First-principles data

compound, symmetry, functional, highest phonon at Γ with LO-TO splitting [cm⁻¹]
CuCrO2, R-3m, PBEsol, 728